Computed values

When an O atom (bonded to 1 In and 3 Ga; 2.57 Å from the defect) at an O vacancy holding two H (charge +2; as one H on metal and a hydroxyl; the missing O was bonded to 1 In and 2 Ga; nearest metals Ga at 1.9 Å, Ga at 2.2 Å, In at 2.8 Å, In at 3.4 Å and In at 3.5 Å) in amorphous oxide with a metal composition of In:Ga:Zn = 3:1:1 is calculated with r2SCAN meta-GGA (remark: not checked against measurements; a learned potential made the glass; without the cell's charged background, about 0.2 eV higher per unit of positive charge; with the core hole its sign may differ), the initial-state contribution to the O 1s binding energy shift from the average over O atoms in the defect-free film is 0.05 eV and the initial-state chemical shift of the O 1s XPS binding energy from the same atom's defect-free value is 0.19 eV.

We ran r²SCAN+rVV10 on α-In2Se3-like monolayer Ga2O3 (in a form with sixfold metals and the middle anion off-centre, on its own relaxed lattice) (remark: not checked against measurements) and found that its total energy referenced to the polar state is 40.45 meV per 5-atom cell.

When a single N adatom on the Ru(10-10) surface is calculated with RPBE (remark: not checked against measurements; the program warned about an electronic state; the slab's magnetism may be an artefact), the adatom adsorption energy, E_ads = E(slab+atom) − E(slab) − E(atom) is -5.453 eV.

When the reaction Si-Si + HCl → Si-Cl + H-Si of one molecule with one Si-Si bond in Si-rich a-SiN:H with 13 at.% H (Si52N56H16 model) (single Si–Si bond (2.43 Å) chosen for a low TS energy, attacked Si with 3 N and 1 Si neighbours, leaving Si with 1 H, 2 N and 1 Si neighbours at angles of 106°, 110° and 117° to the bond) is calculated with r²SCAN+rVV10 (remark: the glass is a bond-switching model), the calculated Eg (Γ point, unreacted cell without the molecule) is 2.51 eV and the calculated Γ-point band gap of the supercell in the pre-reaction complex is 2.49 eV.

We ran DFT (PBEsol) on vanadium incorporated on the Al sublattice in α-aluminium oxide (charge state 0, 2 unpaired spins) (remark: sensitive to a small gap between the defect's levels) and found that its V–O bond-stretching stiffness for each of the 3 O atoms closest to V is 7.7 eV/Å² and its V–O stretching force constant for the 4th to 6th nearest O atoms is 5.6 eV/Å².

We ran RPBE//rev-vdW-DF2 on (CH3)3CNH2(ads) on Ir(111) (1.9 CH3C5H4/nm² preadsorbed) (1.61 nm² of surface per periodic cell) (remark: the same calculation in rev-vdW-DF2 missed its lab check on clean surfaces; the clean surface's cell may differ in width) and found that its adsorption energy relative to that on the clean surface (positive = destabilized) is 0.55 eV.

We ran HSE06 hybrid DFT on S on Si's site with added H near the interface of pseudomorphic Si0.75Ge0.25 on Si(001) (distance from interface 1 into the Si0.75Ge0.25: 3.3 Å) (remark: one site in one model; not checked against measurements) and found that its Eb (>0 bound) vs. interstitial H at 8.3 Å in Si0.75Ge0.25, EF = E_VBM(Si0.75Ge0.25) is 1.17 eV, its energy to release H into an interstitial site 8.3 Å into Si0.75Ge0.25, Fermi level mid-gap in Si0.75Ge0.25 is 1.85 eV and its E_bind(H) w.r.t. H_i 8.3 Å into Si0.75Ge0.25, positive if bound, EF at CBM(Si0.75Ge0.25) is 1.27 eV.

When an O atom (bonded to 4 In at 2.14 to 2.30 Å) in amorphous In-Zn mixed oxide with a molar In-to-Zn ratio of 5:1 (quenched, defect-free, sample ID 6) is calculated with r2SCAN meta-GGA (remark: such values missed their lab check; a learned potential made the glass), the ¹⁷O quadrupolar coupling constant C_Q is 1.37 MHz and the quadrupolar asymmetry parameter ηQ is 0.81.

We ran ωB97M-V//ωB97X-D3(BJ) on gaseous Cr(C6H6)(CO)2 (name: (benzene)dicarbonylchromium) (remark: not checked against measurements; a ground state's spin is unsure; spin-contaminated) and found that its EA_vert is 0.51 eV.

When the Sb knock-on in cubic GaSb (gallium(III) antimonide) (F-43m, no. 216) (PKA bonded to 4 Ga, 144-atom supercell, 0 K, recoil along [-0.08 -1 -0.75], 33° from the direction to a bonded neighbor, impact parameter 0.7 Å relative to the Sb atom 4.3 Å ahead) is calculated with r²SCAN molecular dynamics, the maximum excursion d_max of the primary knock-on atom (PKA) following a recoil of 17.2 eV is 3.22 Å.

We ran r²SCAN-D4/SMD//B3LYP-D4 with no outer waters on the aqueous conversion of [Cu(C4H5NO4)(H2O)2] (square pyramidal, doublet, ligand bound by 1 amine N and 2 carboxyl O) to [Cu(C4H5NO4)(H2O)3] (square pyramidal, doublet, ligand bound by 1 amine N and 1 carboxyl O) (balanced by liquid water; ligand, in any protonation state: L-aspartate) (remark: not checked against measurements) and found that its ΔG° at 25 °C is -2.0 kJ/mol.

We ran ωB97M-V//r²SCAN+rVV10 on the reaction O-Si(OEt)3* + H2O + H2O → O-Si(OH)(OEt)2* + EtOH + H2O (co-reactant's ligand exchange; following O-H* + Si(OEt)4 → O-Si(OEt)3* + EtOH; the grafted Si is bonded to one O of the surface) on low-cristobalite SiO2(101) with 4.9 single silanol groups per square nanometre (cell cross-section 1.63 nm² parallel to the surface) (remark: not checked against measurements) and found that its ΔE_coads, both molecules before reaction, negative means bound is -1.14 eV, its reaction energy ΔE, separated reactants → separated products is 0.24 eV, its E_rxn at the most stable site found (separated products vs. separated reactants) is 0.15 eV, its product-complex energy relative to the separated reactants (products adsorbed, not yet desorbed) is -0.41 eV and its E_des (both gaseous products together) is 0.65 eV.